Computed values

Boltzmann equation in r²SCAN run on KAgZn2As2Se6 in I222, temperature: 300 finished: mean lattice thermal conductivity at 300 K by the Boltzmann equation in r2SCAN = 0.52 W/(m K), lattice thermal conductivity in its worst direction at 300 K by the Boltzmann equation in r2SCAN = 0.45 W/(m K), ratio of the best direction's lattice thermal conductivity to the worst's at 300 K by the Boltzmann equation in r2SCAN = 1.24, mean width of the phonons, as a share of their frequency, in r2SCAN at 300 K = 4.0 %, share of the lattice thermal conductivity that is tunnelling between modes in r2SCAN at 300 K = 35 %
Boltzmann equation in r²SCAN+rVV10 run on Ag₃Au₃Nb₂Te₈ in R3m, no. 160, temperature: 300 finished: mean lattice thermal conductivity at 300 K by the Boltzmann equation in r2SCAN = 1.97 W/(m K), lattice thermal conductivity in its worst direction at 300 K by the Boltzmann equation in r2SCAN = 1.95 W/(m K), ratio of the best direction's lattice thermal conductivity to the worst's at 300 K by the Boltzmann equation in r2SCAN = 1.02, mean width of the phonons, as a share of their frequency, at 300 K by the Boltzmann equation in r2SCAN = 2.40 %, share of the lattice thermal conductivity that is tunnelling between modes at 300 K by the Boltzmann equation in r2SCAN = 2.72 %
Boltzmann equation in r²SCAN run on In₂GeS in I4̄2d, no. 122, temperature: 300 finished: mean lattice thermal conductivity at 300 K by the Boltzmann equation in r2SCAN = 8.00 W/(m K), lattice thermal conductivity in its worst direction at 300 K by the Boltzmann equation in r2SCAN = 7.78 W/(m K), ratio of the best direction's lattice thermal conductivity to the worst's at 300 K by the Boltzmann equation in r2SCAN = 1.04, mean width of the phonons, as a share of their frequency, at 300 K by the Boltzmann equation in r2SCAN = 1.02 %, share of the lattice thermal conductivity that is tunnelling between modes at 300 K by the Boltzmann equation in r2SCAN = 1.54 %
Boltzmann equation in r²SCAN+rVV10 run on Mg₃BiSb₅ in I2₁2₁2₁, no. 24, temperature: 300 finished: mean lattice thermal conductivity at 300 K by the Boltzmann equation in r2SCAN = 1.90 W/(m K), lattice thermal conductivity in its worst direction at 300 K by the Boltzmann equation in r2SCAN = 1.73 W/(m K), ratio of the best direction's lattice thermal conductivity to the worst's at 300 K by the Boltzmann equation in r2SCAN = 1.23, mean width of the phonons, as a share of their frequency, at 300 K by the Boltzmann equation in r2SCAN = 1.31 %, share of the lattice thermal conductivity that is tunnelling between modes at 300 K by the Boltzmann equation in r2SCAN = 4.31 %
Boltzmann equation in r²SCAN run on cubic double perovskite Sr₂AlTaO₆, temperature: 300 finished: mean lattice thermal conductivity at 300 K by the Boltzmann equation in r2SCAN = 9.07 W/(m K), lattice thermal conductivity in its worst direction at 300 K by the Boltzmann equation in r2SCAN = 9.07 W/(m K), ratio of the best direction's lattice thermal conductivity to the worst's at 300 K by the Boltzmann equation in r2SCAN = 1.00, mean width of the phonons, as a share of their frequency, at 300 K by the Boltzmann equation in r2SCAN = 1.89 %, share of the lattice thermal conductivity that is tunnelling between modes at 300 K by the Boltzmann equation in r2SCAN = 7.60 %
Boltzmann equation in r²SCAN run on spinel MgRh2O4 in Fd-3m, temperature: 300 finished: mean lattice thermal conductivity at 300 K by the Boltzmann equation in r2SCAN = 56.03 W/(m K), lattice thermal conductivity in its worst direction at 300 K by the Boltzmann equation in r2SCAN = 56.03 W/(m K), ratio of the best direction's lattice thermal conductivity to the worst's at 300 K by the Boltzmann equation in r2SCAN = 1.00, mean width of the phonons, as a share of their frequency, at 300 K by the Boltzmann equation in r2SCAN = 0.46 %, share of the lattice thermal conductivity that is tunnelling between modes at 300 K by the Boltzmann equation in r2SCAN = 0.70 %
Boltzmann equation in r²SCAN+rVV10 run on AgSi₂P₃ in Cc, no. 9, temperature: 300 finished: mean lattice thermal conductivity at 300 K by the Boltzmann equation in r2SCAN = 9.35 W/(m K), mean width of the phonons, as a share of their frequency, at 300 K by the Boltzmann equation in r2SCAN = 0.95 %, share of the lattice thermal conductivity that is tunnelling between modes at 300 K by the Boltzmann equation in r2SCAN = 1.27 %
Boltzmann equation in r²SCAN run on HfNb₃O₆ in R3̄, no. 148, temperature: 300 finished: mean lattice thermal conductivity at 300 K by the Boltzmann equation in r2SCAN = 13.98 W/(m K), lattice thermal conductivity in its worst direction at 300 K by the Boltzmann equation in r2SCAN = 13.39 W/(m K), ratio of the best direction's lattice thermal conductivity to the worst's at 300 K by the Boltzmann equation in r2SCAN = 1.13, mean width of the phonons, as a share of their frequency, at 300 K by the Boltzmann equation in r2SCAN = 0.89 %, share of the lattice thermal conductivity that is tunnelling between modes at 300 K by the Boltzmann equation in r2SCAN = 1.63 %
Boltzmann equation in r²SCAN+rVV10 run on 2H-WTe2 in P63/mmc, temperature: 300 finished: mean lattice thermal conductivity at 300 K by the Boltzmann equation in r2SCAN = 18.21 W/(m K), lattice thermal conductivity in its worst direction at 300 K by the Boltzmann equation in r2SCAN = 2.33 W/(m K), ratio of the best direction's lattice thermal conductivity to the worst's at 300 K by the Boltzmann equation in r2SCAN = 11.21, mean width of the phonons, as a share of their frequency, at 300 K by the Boltzmann equation in r2SCAN = 0.33 %, share of the lattice thermal conductivity that is tunnelling between modes at 300 K by the Boltzmann equation in r2SCAN = 0.15 %
Boltzmann equation in r²SCAN run on PKU-5 (Al4B6O15), temperature: 300 finished: mean lattice thermal conductivity at 300 K by the Boltzmann equation in r2SCAN = 15.22 W/(m K), lattice thermal conductivity in its worst direction at 300 K by the Boltzmann equation in r2SCAN = 11.18 W/(m K), ratio of the best direction's lattice thermal conductivity to the worst's at 300 K by the Boltzmann equation in r2SCAN = 2.08, mean width of the phonons, as a share of their frequency, at 300 K by the Boltzmann equation in r2SCAN = 0.80 %, share of the lattice thermal conductivity that is tunnelling between modes at 300 K by the Boltzmann equation in r2SCAN = 2.86 %
Boltzmann equation in r²SCAN run on Au₂SiO₃ in Cmcm, no. 63, temperature: 300 (remark: relaxed again to an a axis 8% shorter than its try's) finished: mean lattice thermal conductivity at 300 K by the Boltzmann equation in r2SCAN = 5.15 W/(m K), lattice thermal conductivity in r2SCAN at 300 K in the worst direction = 1.89 W/(m K), ratio of the lattice thermal conductivity in r2SCAN at 300 K in the best direction to that in the worst = 5.4, mean width of the phonons, as a share of their frequency, in r2SCAN at 300 K = 2.5 %, share of the lattice thermal conductivity that is tunnelling between modes at 300 K by the Boltzmann equation in r2SCAN = 3.65 %
Boltzmann equation in r²SCAN+rVV10 run on KAl₂GeAs in P3m1, no. 156, temperature: 300 finished: mean lattice thermal conductivity at 300 K by the Boltzmann equation in r2SCAN = 6.52 W/(m K), lattice thermal conductivity in r2SCAN with dispersion forces at 300 K in the worst direction = 2.64 W/(m K), ratio of the lattice thermal conductivity in r2SCAN with dispersion forces at 300 K in the best direction to that in the worst = 3.2, mean width of the phonons, as a share of their frequency, in r2SCAN with dispersion forces at 300 K = 1.3 %, share of the lattice thermal conductivity that is tunnelling between modes at 300 K by the Boltzmann equation in r2SCAN = 1.21 %